Calculations on Ca2Sn3Te5 (No. 166) with HSE06 yield a calculated band gap of 0.8 eV. With PBE, we obtain for Li5RuRhSi3 (I-4m2) a calculated band gap of 0.0 eV.